DFT results

Calculations on Cu1 Si1 Ta1 (space group Imma) with DFT-r2SCAN yield a Cu quadrupolar coupling magnitude of 29.5 MHz, a Cu NQR frequency ν_NQR (highest line) of 15.1 MHz, an electric field gradient V_zz at Si of 2.35 ×10²¹ V/m² and a η_Q(Si) of 0.11.
With r2SCAN+rVV10, we obtain for Ni3 Se4 (space group R-3m) an imaginary part of the dielectric constant due to interband transitions at 3 eV of 7.1 and an imaginary part of the dielectric constant due to interband transitions at 5 eV of 6.4.
With DFT-r2SCAN, we obtain for Ni7SiAs2P2 (space group I4/mmm) a 4p orbital population per As atom (occupied states) of 3.5, a centroid of the occupied As 4p PDOS (E_F = 0) of -3.80 eV, a 3p orbital population per P atom (occupied states) of 3.7 and a centroid of the occupied P 3p PDOS (E_F = 0) of -4.37 eV.
With DFT-r2SCAN, we obtain for In1 Pt3 Sr2 Zn4 (space group P-4m2) an electronic density of states N(E_F) with SO coupling of 0.39 per eV per atom.
With DFT-r2SCAN, we obtain for La6TaO12 (space group R-3) a calculated band gap in the semiconducting spin channel of 4.59 eV.
Calculations on Fe3 Rh3 Si2 (space group R3m) with DFT-r2SCAN yield a plasma energy ħω_p of 4.42 eV, a v_F,rms of 3.94 ×10⁵ m/s, a ρλ of 16.5 ×10⁻¹⁶ Ω m², a lowest plasma frequency ω_p of 4.10 eV, a highest plasma frequency ω_p in any direction of 4.56 eV and a ρλ product along the best axis of 15.1 ×10⁻¹⁶ Ω m².
With DFT-r2SCAN, we obtain for Na1 O6 Os1 Yb2 (space group Pmn2_1) an energy above hull (E_hull) of 22 meV atom⁻¹, an E_coh per atom of 5.46 eV atom⁻¹, a ρ of 8.18 g cm⁻³ and a formation energy per atom including spin-orbit coupling of -2.457 eV atom⁻¹.
Calculations on Rh1 Sn1 (space group P6_3/mmc) with DFT-r2SCAN yield an average QTAIM atomic volume of Rh of 19.4 Å^3 and an average QTAIM atomic volume of Sn of 18.6 Å^3.
Calculations on LaRuIn4 (space group Cmcm) with DFT-r2SCAN yield a DOS at the Fermi level of 0.47 per eV per atom.
Calculations on CsMgPO4·6H2O (space group F-43m) with DFT-r2SCAN yield a G of 1.5 GPa, an elastic modulus (E) of 4.4 GPa, a Poisson ratio of 0.49, a ρ of 2.38 g cm⁻³, a bulk modulus under hydrostatic loading of 49.7 GPa and a universal elastic anisotropy (A_U) of 2.6. Experiment gives CsMgPO4(H2O)6 (phase not stated) a density of 2.43 g/cm³ (298.55 K).
With DFT-HSE06, we obtain for Ca2 Co3 O8 (space group P-1) a calculated smallest direct gap of 2.74 eV.
With r2SCAN+rVV10, we obtain for Ga1 I4 K1 (space group P2_1/c) a hole mass along an axis tilted 2° from [101] of 1.0 m_e, a hole band mass in a direction inclined at 24° to [100] of 2.6 m_e and a hole effective mass along [010] of 2.8 m_e.